Ta2VCo2Ru (C2/m) was studied in HSEsol, where its DOS near E_F (about ±0.2 eV) equals 0.655 states/eV per atom. SrAuPdSi2 (I-4m2) was studied in HSE12s+SOC, where its DOS near E_F (about ±0.2 eV) equals 0.341 states/eV per atom. Within HSE12s+SOC, W₂Ru₂CN (Imm2) (keeping the Ti₂Ru₂CN lattice) is found to have a DOS near E_F (about ±0.2 eV) of 0.477 states/eV per atom. Within r2SCAN-L, Cu3Au-type TiIr₃ is found to have a DOS near E_F (about ±0.2 eV) of 0.725 states/eV per atom and an average Fermi velocity of 4.568 10⁵ m/s. Within DFT-r2SCAN, IrRhCdPb (F-43m) (on the lattice of IrRhCdGa) is found to have a DOS near E_F (about ±0.2 eV) of 0.539 states/eV per atom and an average Fermi velocity of 4.432 10⁵ m/s. α-Sr₂VO₄ (I4/mmm) was studied in DFT-PBEsol, where its DOS near E_F (about ±0.2 eV) equals 0.324 states/eV per atom, its spin polarization near the Fermi level equals 82.46 % and its maximum spin magnetic moment on a single atom equals 0.632 μB. Within AM05, AgFeSe₂ (I4̄2d) (keeping the AgFeS₂ lattice) is found to have a DOS near E_F (about ±0.2 eV) of 0.313 states/eV per atom and a maximum spin magnetic moment on a single atom of 2.893 μB. RhNiCuAl3 (Amm2) was studied in DFT-HSE06, where its DOS near E_F (about ±0.2 eV) equals 0.263 states/eV per atom. YAuNiGe₂ (I4̄m2) was studied in DFT-PBEsol, where its DOS near E_F (about ±0.2 eV) equals 0.409 states/eV per atom, its G_H equals 39.58 GPa, its Hill-averaged Young's modulus equals 107.1 GPa, its stiffness matrix element C11 equals 164.3 GPa, its stiffness matrix element C12 equals 78.77 GPa and its stiffness matrix element C13 equals 105.3 GPa. Within DFT-r2SCAN, Y₃Pd₂Cu (P4/mmm) is found to have a DOS near E_F (about ±0.2 eV) of 0.569 states/eV per atom, a Drude plasma energy ħω_p averaged over directions of 4.905 eV, a ħω_p,ab of 5.268 eV, a c-axis Drude plasma frequency of 4.085 eV, a directionally averaged resistivity–mean free path product of 12.30 10⁻¹⁶ Ω m² and a basal-plane resistivity scaling figure of merit (ρ_0λ) of 10.75 10⁻¹⁶ Ω m². Within DFT-PBEsol, TiNb2C2 (R-3m) is found to have a DOS near E_F (about ±0.2 eV) of 0.293 states/eV per atom, a G_H of 133.8 GPa, a Hill-averaged Young's modulus of 338.2 GPa, a stiffness matrix element C11 of 444.8 GPa, a stiffness matrix element C12 of 125.0 GPa and a stiffness matrix element C13 of 138.2 GPa. Within DFT-PBEsol, Ni₂B (I4/mcm) (uniaxial strain ∥ [001]: -1.2%) is found to have a DOS near E_F (about ±0.2 eV) of 0.621 states/eV per atom, a ΔE vs. the undeformed cell of 1.193 meV atom⁻¹ and a uniaxial stress (tension positive) of -3.688 GPa. ScPt₇ (Fm3̄m) was studied in DFT (LDA), where its DOS near E_F (about ±0.2 eV) equals 1.025 states/eV per atom. CuO (P4₂/mmc) (+3% (100) biaxial strain) was studied in DFT-PBEsol, where its DOS near E_F (about ±0.2 eV) equals 0.567 states/eV per atom, its average Fermi velocity equals 2.903 10⁵ m/s, its ΔE vs. the undeformed cell equals 17.99 meV atom⁻¹ and its mean biaxial stress (tension positive) equals 8.787 GPa. MoRu₃ (P6₃/mmc) was studied in r2SCAN+rVV10, where its DOS near E_F (about ±0.2 eV) equals 0.962 states/eV per atom. Within DFT (LDA), ZrNi₆Al (P4/mmm) (-1.5% (110) biaxial strain) is found to have a DOS near E_F (about ±0.2 eV) of 0.716 states/eV per atom. TiHg₂Cu₃ (P3̄m1) was studied in r2SCAN+SOC, where its DOS near E_F (about ±0.2 eV) equals 0.600 states/eV per atom. MgAgZn (P6̄m2) was studied in DFT-PBEsol, where its DOS near E_F (about ±0.2 eV) equals 0.273 states/eV per atom, its average Fermi velocity equals 10.58 10⁵ m/s, its G_H equals 34.85 GPa, its Hill-averaged Young's modulus equals 90.58 GPa, its stiffness matrix element C11 equals 155.1 GPa and its stiffness matrix element C12 equals 74.11 GPa. Within DFT-HSE06, TaV₂ Laves phase (Fd3̄m) (uniaxial strain ∥ [110]: -2%) is found to have a DOS near E_F (about ±0.2 eV) of 1.067 states/eV per atom and a uniaxial stress (tension positive) of -0.813 GPa. Within r2SCAN+rVV10, Zr₃MnO (Pm3̄m) (uniaxial strain ∥ [110]: -2%) is found to have a DOS near E_F (about ±0.2 eV) of 0.707 states/eV per atom, a spin polarization near the Fermi level of -30.92 %, a maximum spin magnetic moment on a single atom of 4.069 μB, a ΔE vs. the undeformed cell of 3.396 meV atom⁻¹ and a uniaxial stress (tension positive) of -3.095 GPa. Within HISS, RhPd (I4₁/amd) is found to have a DOS near E_F (about ±0.2 eV) of 0.885 states/eV per atom and an average Fermi velocity of 4.468 10⁵ m/s. SrLaCuIn (F4̄3m) (keeping the SrLaAuIn lattice) was studied in LDA+SOC, where its DOS near E_F (about ±0.2 eV) equals 0.796 states/eV per atom and its average Fermi velocity equals 3.788 10⁵ m/s. W₂CuGa (Pmmm) was studied in DFT-r2SCAN, where its DOS near E_F (about ±0.2 eV) equals 0.460 states/eV per atom, its Drude plasma energy ħω_p averaged over directions equals 6.127 eV and its directionally averaged resistivity–mean free path product equals 9.330 10⁻¹⁶ Ω m². Within TPSS, WCrB₂ (Amm2) is found to have a DOS near E_F (about ±0.2 eV) of 0.550 states/eV per atom and an average Fermi velocity of 4.260 10⁵ m/s.